Computed values

Q: What does rev-vdW-DF2 give for SiCl2/NH-terminated TiN(111), NH filling the next N layer (molecular adsorption, coverage 1.08 nm⁻²) (remark: an idealized termination)?
A: The shortest Si(adsorbate)-N(surface) bond length is 1.77 angstrom.